Computed values

Formula  Case  Functional  Remark  Result
gas-phase dissociative ionization e⁻ + Hf(NH2)3(NMe2) → Hf(NH2)2(NMe2)⁺ + NH2 + 2 e⁻  -  ωB97M-V//ωB97X-D3(BJ)  not checked against measurements  thermochemical threshold energy at 0 K 10.19 eV
MoO2Cl2 precursor or reactant on an unpassivated monoclinic HfO2(-111) surface  not dissociated, surface concentration 0.76E14 cm-2  RPA@PBEsol//r2SCAN+rVV10  not checked against measurements  adsorption energy (negative if bound) -2.79 eV